Within DFT (r2SCAN), GaP (R-3m, No. 166) ((0001) in-plane biaxial strain of +2.4%) is found to have an energy relative to the unstrained cell of 12.62 meV/atom and a mean in-plane stress, positive in tension of 4.126 GPa. Within DFT (PBEsol), Sb3Se4Br (C2/m) is found to have a calculated smallest direct gap of 0.712 eV. Within MACE-MPA-0 (machine-learned potential), SrAl2ZrO6 (R32, No. 155) (remark: without LO-TO splitting) is found to have a top optical phonon of 766 cm⁻¹. Within hybrid DFT (HSE06), CrVSe4 (Imma) (at 0.5 GPa) is found to have a net moment of 0.60 μB per atom.